DFT results

a bilayer of boron phosphide on WSSe (S-W-Se from the bottom) in AbA Ab stacking, sites lettered from the bottom, anions in capitals, strained to a common lattice | HSE06-D3(BJ) on r2SCAN+rVV10 geometries (remark: not checked against measurements; sensitive to the layer spacing, which this method didn't relax) | relative energy with respect to AbA Bc stacking 72.37 meV per unit cell